Calculated properties

Crystal & Symmetry & Case & Theory & Remark & Result \\
\hline
Fe3Ni2 & R-3m & (0001) surface, 4.0 Å film & EAM (force field) & - & surface energy 2.2 J/m2 \\
Ga5AlN6 & Cm & Si replacing Ga (site 3 of 5), site fraction 1/15 & vdW-DF-C09 & - & calculated gap between filled and empty levels 0.000 eV \\
(100)-oriented SrCu2Ge2 surface & I4/mmm & 8.4 Å thick & DFT (PBE) & - & calculated band gap 0.0 eV \\
HfZrGe2O8 & I-4 & neutral Li interstitial, 24-atom cell & r²SCAN+rVV10 & - & calculated widest gap near the Fermi level 4.791 eV; calculated gap between filled and empty levels 0.000 eV \\
GeYSbTe4 & - & neutral Sb vacancy in a sheet, 28-atom cell & DFT (LDA) & doubtful & net spin moment of the cell 0.299 μB; largest spin moment on one atom 0.047 μB \\
magnesium oxide & Fm-3m & neutral F interstitial, 54-site supercell & PBEsol0 & - & calculated gap between filled and empty levels 4.427 eV; net spin moment of the cell 1 μB; largest spin moment on one atom 0.661 μB \\
LiAgAu2I8 & P-1 & neutral Au vacancy (site 2 of 2), 24-atom cell, from the pure elements & PET-OMat-S+D3(BJ) (machine-learned potential) & - & defect formation energy 1.0 eV \\
(110)-oriented Sc2Ta2GaAs surface & F222 & 9.1 Å thick & r²SCAN+D3(BJ) & - & calculated band gap 0.0 eV \\